Calculated properties

crystal  symmetry  functional  r2SCAN superconducting coherence length in the clean limit [nm]  defect-free London length λL with the r2SCAN functional [nm]  r2SCAN product λ⟨ω²⟩ of EPC constant and mean square phonon frequency [meV²]  ωln [meV]
CuHfSi₂  No. 129  r2SCAN meta-GGA  2453  51  300  22.9